compound; symmetry; system; theory; remark; copper-63 hyperfine interaction along the principal axis of weakest coupling [MHz]; principal copper-63 hyperfine component of intermediate magnitude [MHz]; largest-magnitude principal value of the ⁶³Cu hyperfine tensor [MHz]; core-polarization contribution to the isotropic hyperfine coupling constant of ⁶³Cu [MHz]
wurtzite ZnO; -; Cu on the Zn site paired with N on the O site, charge +2, spin 1, about Cs symmetry, nucleus: Cu with 2 O at 1.85 Å and 1 N at 1.87 Å, part of the defect, 1.87 Å from the atom with the most spin; hybrid DFT (HSE06); "transition-metal guests' couplings missed their lab check; much of the isotropic part may be the PAW potential's error; the orbital term is left out, and may be large"; -97.9; -173; -471; -77.7
anatase (TiO2); -; Cu on the Ti site, charge +2, spin 5/2, about Cs symmetry, nucleus: Cu with 6 O at 1.93 to 2.01 Å, part of the defect and with the most spin; hybrid DFT (HSE06); "transition-metal guests' couplings missed their lab check; a lower, rearranged state exists; much of the isotropic part may be the PAW potential's error; the orbital term is left out, and may be large"; -139; -141; -147; -66.6
HfZrO4; Pc; Cu on Hf's site, polar orthorhombic phase, Hf and Zr in alternate (001) planes, charge -1, spin 1, about C1 symmetry, nucleus: Cu with 5 O at 1.93 to 2.09 Å, part of the defect and with the most spin; hybrid DFT (HSE06); "transition-metal guests' couplings missed their lab check; much of the isotropic part may be the PAW potential's error; the orbital term is left out, and may be large"; -249; -305; -320; -156
low quartz (SiO2); -; B on the Si site paired with an interstitial Cu atom, charge +1, spin 1/2, about C1 symmetry, nucleus: Cu with 3 O at 1.84 to 2.00 Å and 1 B at 2.53 Å, part of the defect and with the most spin; hybrid DFT (HSE06); "transition-metal guests' couplings missed their lab check; much of the isotropic part may be the PAW potential's error; the orbital term is left out, and may be large"; 54.0; 482; -527; -228
zinc-blende SiGe; F-43m; Cu on Si's site, an ordered alloy, charge 0, spin 1/2, about Cs symmetry, nucleus: Cu with 4 Ge at 2.33 to 2.39 Å, part of the defect, 2.39 Å from the atom with the most spin; hybrid DFT (HSE06); "transition-metal guests' couplings missed their lab check; not the lowest state that a search found; not HSE06's ground state; probably depends on the cell's size; a mean over unlike nuclei or directions; sensitive to the k-mesh; much of the isotropic part may be the PAW potential's error; rough, as it's sensitive to the k-mesh; the orbital term is left out, and may be large"; 48.5; -81.6; -135; -14.8